First-principles data

Within r2SCAN+rVV10, amorphous Se₉₄In₆ (remark: a learned potential made the glass) is found to have an isochoric specific heat capacity from harmonic phonons at 500 K of 0.302 J/(g K) and an isochoric specific heat capacity from harmonic phonons at 600 K of 0.304 J/(g K).
Within r2SCAN+rVV10, amorphous Se₈₂Ga₁₁Sb₇ (remark: a learned potential made the glass) is found to have a ρ of 4.533 g/cm^3, a Young's modulus of elasticity of 17.032 GPa, an average bond length of 2.437 angstrom and a formation energy of -0.134 eV/atom.
amorphous Mo₀.₇Co₀.₃ was studied in DFT-r2SCAN (remark: a learned potential made the glass; some cells are partly ordered), where its isochoric specific heat capacity from harmonic phonons at 500 K equals 0.287 J/(g K) and its isochoric specific heat capacity from harmonic phonons at 600 K equals 0.289 J/(g K).
Within r2SCAN+rVV10, amorphous Al₂O₃-SiO₂-TiO₂-BaO (29 mol% Al₂O₃, 16.8 mol% TiO₂ and 9 mol% BaO, balance SiO₂) (remark: a learned potential made the glass; this method failed its lab check; its conductivities tend to be low) is found to have a κAF(600 K) of 1.09 W m⁻¹ K⁻¹.